Relaxed structures from a DFT study of the gas-phase oxidative addition Rh(EtCp) + HF → RhH(EtCp)F

They can include metastable forms and fragments. Learned potentials proposed many of the starting structures.

A free molecule (7 C, 1 F, 10 H and 1 Rh atoms, singlet), relaxed in ωB97X-D3(BJ):
19
pbc="F F F"
Rh 0.403 -0.623 -1.408
C 0.929 2.012 0.879
H 1.544 1.5 1.636
H 0.884 3.076 1.155
H 1.445 1.922 -0.09
C -0.477 1.417 0.802
H -1.1 2 0.105
H -0.972 1.473 1.789
C -0.496 -0.017 0.356
C -1.494 -0.637 -0.48
H -2.344 -0.135 -0.937
C -1.085 -1.976 -0.69
H -1.583 -2.707 -1.326
C 0.055 -2.25 0.181
H 0.59 -3.198 0.237
C 0.399 -1.075 0.831
H 1.256 -0.928 1.487
F 2.176 -0.084 -1.931
H -0.132 0.227 -2.597
